Computed values

amorphous 47.6In2O3-42.9Ga2O3-9.5ZnO (mol%) | r2SCAN with HSE06's shift (remark: a learned potential made the glass) | RI at 633 nm 2.025
amorphous Ti49Te51 oxide | r²SCAN (remark: a learned potential made the glass) | static dielectric constant 21.9
amorphous 28.5Ga2O3-55.6SnO2-11.9ZnO-4Al2O3 (mol%) | r2SCAN+rVV10 (remark: a learned potential made the glass) | mass density 5.784 g/cc | Young's modulus E 119 GPa | average cation coordination 5.11 | bond length averaged over all bonds 1.980 angstrom | energy of formation from the elements -1.92 eV/atom
amorphous Si72Ca17Al11 oxynitride with 59% N | r²SCAN (remark: a learned potential made the glass) | static dielectric constant 8.94
amorphous Ge28Sb26Si14Te32 | r2SCAN+rVV10 (remark: a learned potential made the glass) | mass density 5.324 g/cc | Young's modulus E 34.8 GPa | mean coordination 3.15 | energy of formation from the elements 0.0970 eV/atom
amorphous 69.1ZnO-26.2SnO2-4.7Al2O3 (mol%) | r²SCAN (remark: a learned potential made the glass) | static dielectric constant 12.9
amorphous Sn8Se71S21 | r2SCAN with HSE06's shift (remark: a learned potential made the glass) | RI at 1550 nm 2.573
amorphous Fe86P14 | r²SCAN (remark: a learned potential made the glass) | mass density 7.259 g/cc | mean coordination 12.4 | bond length averaged over all bonds 2.569 angstrom | energy of formation from the elements -0.0423 eV/atom
amorphous Hf57Sc43 oxide | r²SCAN (remark: a learned potential made the glass) | static dielectric constant 20.1
amorphous 69.4ZnO-17.6Ga2O3-12.9HfO2 (mol%) | r²SCAN (remark: a learned potential made the glass) | static dielectric constant 14.3
amorphous Fe63B27Co5Ta5 | r²SCAN (remark: a learned potential made the glass) | mass density 8.090 g/cc | mean coordination 11.9 | bond length averaged over all bonds 2.447 angstrom | energy of formation from the elements -0.0239 eV/atom
amorphous Si0.84Ba0.06Al0.05B0.05O0.27N1.08 | r2SCAN with HSE06's shift (remark: a learned potential made the glass) | calculated Tauc gap 4.60 eV | RI at 633 nm 1.935